We ran DFT-PBEsol on Ga4Al6P5Sb5 [Cm] and found that its bulk modulus K is 64 GPa. When CoNiB₂ [Pmc2₁] is calculated with DFT-PBEsol, the bulk modulus K is 305 GPa. When SrMg₄ [I4/m] is calculated with DFT-PBEsol, the bulk modulus K is 27 GPa. When Sr₄P₂ClBr [P2/m] is calculated with DFT (r2SCAN), the bulk modulus K is 33 GPa. We ran DFT-PBEsol on Rb₂KTcO₄ [I-4] and found that its bulk modulus K is 31 GPa. When BaGa₄O₇ [P6₃/m] is calculated with DFT (r2SCAN), the bulk modulus K is 150 GPa. We ran DFT (r2SCAN) on Au3TaSe4 [P-43m] and found that its bulk modulus K is 33 GPa. We ran PET-MAD-S 1.6 (machine-learned potential) on Au4Cu2Zn3 [C2/m] and found that its bulk modulus K is 116 GPa. When Ca₂TiSiSe₂O₁₂ [C2] is calculated with MACE-MPA-0 (machine-learned potential), the bulk modulus K is 114 GPa. We ran DFT-PBEsol on MgCd₂Sc₆In₃ [C2/m] and found that its bulk modulus K is 72 GPa. We ran MACE-MPA-0 (machine-learned potential) on BaCuSe₂ [P4/nmm] and found that its bulk modulus K is 43 GPa. We ran DFT-PBEsol on Ta₃Mo₅ [I4/mmm] and found that its bulk modulus K is 256 GPa.